Simulation summary

| Compound | Space group | System | Theory | Remark | Result |
|---|---|---|---|---|---|
| gas-phase reaction Hf(N(CH3)2)3Cp + SiH(NH2)3 → HfH(N(CH3)2)2Cp + Si(NH2)3(N(CH3)2) | - | second reactant: a molecular model of a hydride on nitride; surface modeled: silicon nitride | PW6B95-D3(BJ)//ωB97X-D3(BJ) | not checked against measurements | ΔH of reaction at 298 K 18.2 kJ/mol |
| free-standing (112) slab of tetragonal (P42/nmc) ZrO₂ with 8 cation layers | - | clean surfaces, biaxial strain ε = +1.5%, indices of the 3.6 × 3.6 × 5.2 Å bulk cell | r2SCAN+rVV10 | not checked against measurements; it may have no barrier to the lower form; only metastable; the k-mesh can miss a band edge | depth of the bulk conduction band minimum below the mean vacuum level of the two faces 2.55 eV |
| the aqueous equilibrium [TiOCl2(OH)2(H2O)]²⁻ + Cl⁻ + H⁺ ⇌ [TiOCl3(OH)]²⁻ + 2 H2O | - | - | ωB97M-V/SMD//B3LYP-D4 with 12 explicit outer waters | not checked against measurements, and ωB97M-V/SMD's mean absolute error on binding constants is 1.8 log units; a species often fell apart among outer waters | decadic logarithm of Keq at 25 °C -0.3; ΔG°_rxn(25 °C) 1.8 kJ/mol |
| BN | #216 | interstitial F, -1 charge state, 1 × 10²⁰ defects per cm³, excluding phonon scattering by free carriers | HSE06 (partly with r2SCAN force constants) + T-matrix and Boltzmann transport | the same calculation in r2SCAN missed its lab check on dopants that give free carriers; the defect's scattering is probably a little low | lattice thermal conductivity at 300 K with defect scattering from force-constant changes only (defect mass neglected) 381 W/(m K) |
| amorphous In-Ga-Zn-O (In:Ga:Zn = 4:1:1) | - | In atom (bonded to 6 O; to 5 O without the defect; 3.06 Å from the defect) at interstitial H (charge -1; as a hydroxyl; nearest metals In at 2.4 Å, Zn at 2.6 Å, In at 2.8 Å, In at 2.8 Å and In at 3.1 Å) | r²SCAN | such values missed their lab check, which had only other elements; a learned potential made the glass; metals trap two of the electrons, and in HSE06 such forms are almost never as stable as charge +1; includes a lasting rearrangement of the glass | ¹¹⁵In quadrupolar coupling constant C_Q 195 MHz; EFG tensor asymmetry 0.32 |
| •Ga≡N3 defect near the interface of SiO₂ on polar-face GaN | - | 0.7 Å into the GaN from interface 1, the Ga face, (0001), of GaN against SiO2, total charge +1, reaction: Ga-H + H on an anion → bare Ga + H2 | HSE | one path at one site in one model; not checked against measurements | reactant-state energy relative to the separated neutral dangling bond, H₂ gas molecule and hole at the top of the GaN valence band -2.98 eV; energy of the transition state measured from the separated neutral dangling bond, H₂ gas molecule and hole at the top of the GaN valence band -2.56 eV; E_final − [E(isolated DB⁰) + E(H₂, gas) + E(h⁺ at GaN VBM)] -2.72 eV |
| amorphous In-Ga-Zn-O (In:Ga:Zn = 2:1:2) | - | O atom (bonded to 2 Ga and 1 Zn; 3.07 Å from the defect) at an O vacancy holding two H (charge +2; as one H on metal and a hydroxyl; the missing O was bonded to 1 In, 1 Ga and 2 Zn; nearest metals Zn at 1.8 Å, Zn at 2.0 Å, Ga at 2.2 Å, In at 2.9 Å and Zn at 3.3 Å) | r²SCAN | such values missed their lab check; a learned potential made the glass | ¹⁷O quadrupole coupling C_Q (eQV_zz/h) 5.37 MHz; EFG tensor asymmetry 0.23 |
| PdBi | Cmc21 | r2SCAN structure, axes b < a < c | GGA-PBEsol | - | areal ballistic conductance for transport normal to the (111) plane 0.517 ×10¹⁵ S/m² |